Simulation summary

TiN(111), with a full layer of O in the places of the next N, surface Ti atom (bonded to 3 O and 3 N; 0.9 Å below the surface's top heavy atom; one of 12 alike) by RPBE ΔSCF on r²SCAN+rVV10 geometries (remark: its lab check passed, but had no case like this; an idealized termination) → core-level Ti 2p3/2 binding-energy shift (relative to the substrate's own line) 0.59 eV